Computed values

crystal; space group; method; result
intermetallic Y5Co2In4; Pbam, orthorhombic; r2SCAN; "In 5p PDOS per atom integrated over occupied states 2.3; EF-referenced center of mass of the occupied In 5p partial DOS -2.07 eV"
SrCuAgSi2 (strontium copper silver silicide); I-4m2, tetragonal; r2SCAN; "Cu 3d PDOS per atom integrated over occupied states 9.7; EF-referenced center of mass of the occupied Cu 3d partial DOS -3.10 eV; Ag 4d PDOS per atom integrated over occupied states 9.7; EF-referenced center of mass of the occupied Ag 4d partial DOS -5.58 eV; Si 3p PDOS per atom integrated over occupied states 3.5; EF-referenced center of mass of the occupied Si 3p partial DOS -2.84 eV"
Sc3Ni6P5 (scandium nickel phosphide); Pmmn, orthorhombic; r2SCAN; "Sc 3d PDOS per atom integrated over occupied states 2.0; EF-referenced center of mass of the occupied Sc 3d partial DOS -2.72 eV; Ni 3d PDOS per atom integrated over occupied states 8.9; EF-referenced center of mass of the occupied Ni 3d partial DOS -2.53 eV; P 3p PDOS per atom integrated over occupied states 3.9; EF-referenced center of mass of the occupied P 3p partial DOS -4.83 eV"
smithsonite (ZnCO3); R-3c; r2SCAN; "Zn 3d PDOS per atom integrated over occupied states 10; Zn 3d-band center vs. VBM (occupied states) -4.35 eV; C 2p PDOS per atom integrated over occupied states 1.4; C 2p-band center vs. VBM (occupied states) -6.63 eV; O 2p PDOS per atom integrated over occupied states 4.9; O 2p-band center vs. VBM (occupied states) -3.87 eV"
barium tungstate; Cmcm, orthorhombic; r2SCAN; "Ba 5p PDOS per atom integrated over occupied states 5.9; Ba 5p-band center vs. VBM (occupied states) -10.26 eV; W 5d PDOS per atom integrated over occupied states 3.1; W 5d-band center vs. VBM (occupied states) -4.14 eV; O 2p PDOS per atom integrated over occupied states 5.0; O 2p-band center vs. VBM (occupied states) -2.28 eV"
K2TlGeBr5; Cmc21, orthorhombic; r2SCAN+rVV10; "K 3p PDOS per atom integrated over occupied states 6.0; K 3p-band center vs. VBM (occupied states) -13.59 eV; Tl 6s PDOS per atom integrated over occupied states 1.9; Tl 6s-band center vs. VBM (occupied states) -4.52 eV; Tl 6p PDOS per atom integrated over occupied states 0.9; Ge 4s PDOS per atom integrated over occupied states 1.9"
CaNi2H6 (calcium nickel hydride); P6/mmm, hexagonal; r2SCAN; "Ni 3d PDOS per atom integrated over occupied states 8.9; EF-referenced center of mass of the occupied Ni 3d partial DOS -2.06 eV; H 1s PDOS per atom integrated over occupied states 1.3; EF-referenced center of mass of the occupied H 1s partial DOS -5.52 eV"
Zr5CAs3; P63/mcm, hexagonal; r2SCAN; "Zr 4d PDOS per atom integrated over occupied states 3.1; EF-referenced center of mass of the occupied Zr 4d partial DOS -2.84 eV; C 2p PDOS per atom integrated over occupied states 3.3; EF-referenced center of mass of the occupied C 2p partial DOS -3.34 eV; As 4s PDOS per atom integrated over occupied states 1.5; EF-referenced center of mass of the occupied As 4s partial DOS -12.13 eV"
K3WOS3Cl; Pca21, orthorhombic; r2SCAN+rVV10; "S 3p PDOS per atom integrated over occupied states 4.7; S 3p-band center vs. VBM (occupied states) -1.42 eV; Cl 3p PDOS per atom integrated over occupied states 5.8; Cl 3p-band center vs. VBM (occupied states) -1.44 eV"
Mn4Co8GeSi3; R-3m, rhombohedral; r2SCAN; "Mn 3d PDOS per atom integrated over occupied states 5.8; EF-referenced center of mass of the occupied Mn 3d partial DOS -2.47 eV; Co 3d PDOS per atom integrated over occupied states 8.0; EF-referenced center of mass of the occupied Co 3d partial DOS -2.15 eV; Ge 4s PDOS per atom integrated over occupied states 1.4; EF-referenced center of mass of the occupied Ge 4s partial DOS -10.19 eV"
Cs2RbRhF6 (cesium rubidium rhodium fluoride); Fm-3m, cubic; r2SCAN; "Cs 5p PDOS per atom integrated over occupied states 5.9; Cs 5p-band center vs. VBM (occupied states) -7.46 eV; Rb 4p PDOS per atom integrated over occupied states 5.9; Rb 4p-band center vs. VBM (occupied states) -9.68 eV; Rh 4d PDOS per atom integrated over occupied states 7.1; Rh 4d-band center vs. VBM (occupied states) -1.73 eV"
LaYAg2; P4/mmm; r2SCAN; "La 5d PDOS per atom integrated over occupied states 2.4; EF-referenced center of mass of the occupied La 5d partial DOS -1.94 eV; La 4f PDOS per atom integrated over occupied states 0.2; EF-referenced center of mass of the occupied La 4f partial DOS -1.61 eV; Y 4d PDOS per atom integrated over occupied states 2.0; EF-referenced center of mass of the occupied Y 4d partial DOS -1.65 eV"
Li3CeY2S6; C2/m; r2SCAN; "Ce 5d PDOS per atom integrated over occupied states 1.8; Ce 4f PDOS per atom integrated over occupied states 1.2; Ce 4f-band center vs. VBM (occupied states) -0.33 eV; Y 4d PDOS per atom integrated over occupied states 1.8; S 3p PDOS per atom integrated over occupied states 4.9; S 3p-band center vs. VBM (occupied states) -3.43 eV"
intermetallic CrNiPd2; P4/mmm, tetragonal; r2SCAN; "Cr 3d PDOS per atom integrated over occupied states 4.9; EF-referenced center of mass of the occupied Cr 3d partial DOS -2.02 eV; Ni 3d PDOS per atom integrated over occupied states 8.8; EF-referenced center of mass of the occupied Ni 3d partial DOS -1.62 eV; Pd 4d PDOS per atom integrated over occupied states 9.3; EF-referenced center of mass of the occupied Pd 4d partial DOS -3.31 eV"
La3Rh4Bi2Sb2; P-3m1; r2SCAN; "Sb 5p PDOS per atom integrated over occupied states 3.5; EF-referenced center of mass of the occupied Sb 5p partial DOS -3.00 eV"
vanadium(III) sulfide; P-1, triclinic; r2SCAN; "V 3d PDOS per atom integrated over occupied states 3.7; EF-referenced center of mass of the occupied V 3d partial DOS -2.17 eV; S 3p PDOS per atom integrated over occupied states 4.6; EF-referenced center of mass of the occupied S 3p partial DOS -3.64 eV"
Ce2AsON; P3m1, trigonal; r2SCAN; "As 4p PDOS per atom integrated over occupied states 3.6; As 4p-band center vs. VBM (occupied states) -1.17 eV; O 2p PDOS per atom integrated over occupied states 4.6; O 2p-band center vs. VBM (occupied states) -4.17 eV; N 2p PDOS per atom integrated over occupied states 3.7; N 2p-band center vs. VBM (occupied states) -2.28 eV"
Ti2Mn2CoIrSi2; P-4m2, tetragonal; r2SCAN; "Ir 5d PDOS per atom integrated over occupied states 8.0; Ir 5d-band center vs. VBM (occupied states) -4.30 eV; Si 3p PDOS per atom integrated over occupied states 3.1; Si 3p-band center vs. VBM (occupied states) -4.76 eV"
K2Cd3Ge2S8; C2; r2SCAN+rVV10; "Ge 4p PDOS per atom integrated over occupied states 2.2; S 3p PDOS per atom integrated over occupied states 4.9; S 3p-band center vs. VBM (occupied states) -1.91 eV"
C15H11Cl2NO2; P-1; r2SCAN+rVV10; "N 2p PDOS per atom integrated over occupied states 3.7; N 2p-band center vs. VBM (occupied states) -6.10 eV; Cl 3p PDOS per atom integrated over occupied states 5.1; Cl 3p-band center vs. VBM (occupied states) -3.14 eV"
intermetallic Ca2Ag3Ga4Al; P-4m2, tetragonal; r2SCAN; "Al 3p PDOS per atom integrated over occupied states 2.3; EF-referenced center of mass of the occupied Al 3p partial DOS -3.49 eV"
intermetallic Fe6RhPt; P4/mmm, tetragonal; r2SCAN; "Fe 3d PDOS per atom integrated over occupied states 6.7; EF-referenced center of mass of the occupied Fe 3d partial DOS -2.96 eV; Rh 4d PDOS per atom integrated over occupied states 8.4; EF-referenced center of mass of the occupied Rh 4d partial DOS -3.42 eV; Pt 5d PDOS per atom integrated over occupied states 9.0; EF-referenced center of mass of the occupied Pt 5d partial DOS -4.50 eV"
YRhPd2Ga4; R-3m; r2SCAN; "Ga 4s PDOS per atom integrated over occupied states 1.1; EF-referenced center of mass of the occupied Ga 4s partial DOS -7.13 eV; Ga 4p PDOS per atom integrated over occupied states 2.1; EF-referenced center of mass of the occupied Ga 4p partial DOS -3.72 eV"
intermetallic MgAg5Ga6; C2/m, monoclinic; r2SCAN; "Ag 4d PDOS per atom integrated over occupied states 9.8; EF-referenced center of mass of the occupied Ag 4d partial DOS -5.36 eV; Ga 4s PDOS per atom integrated over occupied states 1.3; EF-referenced center of mass of the occupied Ga 4s partial DOS -5.94 eV; Ga 4p PDOS per atom integrated over occupied states 2.3; EF-referenced center of mass of the occupied Ga 4p partial DOS -3.79 eV"
Y3Mg3CuGe2; P-62m; r2SCAN; "Y 4d PDOS per atom integrated over occupied states 2.3; EF-referenced center of mass of the occupied Y 4d partial DOS -2.09 eV; Cu 3d PDOS per atom integrated over occupied states 9.8; EF-referenced center of mass of the occupied Cu 3d partial DOS -3.33 eV; Ge 4s PDOS per atom integrated over occupied states 1.4; EF-referenced center of mass of the occupied Ge 4s partial DOS -8.81 eV"
GaHf6N3 (gallium hafnium nitride); P21/m, monoclinic; r2SCAN; "N 2p PDOS per atom integrated over occupied states 4.1; EF-referenced center of mass of the occupied N 2p partial DOS -5.40 eV"
Tb2SnS5; Pbam; r2SCAN; "Tb 5d PDOS per atom integrated over occupied states 1.8; Sn 5s PDOS per atom integrated over occupied states 1.2; Sn 5s-band center vs. VBM (occupied states) -8.21 eV; Sn 5p PDOS per atom integrated over occupied states 1.9; S 3p PDOS per atom integrated over occupied states 4.7; S 3p-band center vs. VBM (occupied states) -2.63 eV"
CuCrTiS4 (copper chromium titanium sulfide); Imma, orthorhombic; r2SCAN; "S 3p PDOS per atom integrated over occupied states 4.7; EF-referenced center of mass of the occupied S 3p partial DOS -3.75 eV"
Y6BiAs2Te3; C2/m, monoclinic; r2SCAN+rVV10; "Y 4d PDOS per atom integrated over occupied states 2.1; Bi 6s PDOS per atom integrated over occupied states 1.6; EF-referenced center of mass of the occupied Bi 6s partial DOS -11.45 eV; Bi 6p PDOS per atom integrated over occupied states 3.9; EF-referenced center of mass of the occupied Bi 6p partial DOS -2.82 eV; As 4s PDOS per atom integrated over occupied states 1.5"
CsEuVS4; P21/m; r2SCAN+rVV10; "Cs 5p PDOS per atom integrated over occupied states 6.0; Cs 5p-band center vs. VBM (occupied states) -8.79 eV; Eu 5d PDOS per atom integrated over occupied states 1.5; Eu 4f PDOS per atom integrated over occupied states 6.8; Eu 4f-band center vs. VBM (occupied states) -0.15 eV; V 3d PDOS per atom integrated over occupied states 3.7"
K3TlY2O6 (potassium thallium yttrium oxide); C2/m, monoclinic; r2SCAN; "Y 4d PDOS per atom integrated over occupied states 1.2; Y 4d-band center vs. VBM (occupied states) -1.71 eV; O 2p PDOS per atom integrated over occupied states 5.0; O 2p-band center vs. VBM (occupied states) -1.09 eV"
intermetallic PtCuIn4; P4/mmm, tetragonal; r2SCAN; "Pt 5d PDOS per atom integrated over occupied states 9.0; EF-referenced center of mass of the occupied Pt 5d partial DOS -3.55 eV; Cu 3d PDOS per atom integrated over occupied states 9.7; EF-referenced center of mass of the occupied Cu 3d partial DOS -3.44 eV; In 5s PDOS per atom integrated over occupied states 1.1; EF-referenced center of mass of the occupied In 5s partial DOS -5.74 eV"